Calculated properties

[LDA] Pb₃Ge₅ [P3m1, No. 156] (remark: doubtful: it includes the strain energy of another functional's geometry): E_f = 0.26 eV atom⁻¹
[PBEsol] Pb₅HgS₆ [P-6m2, No. 187]: E_f = -0.38 eV atom⁻¹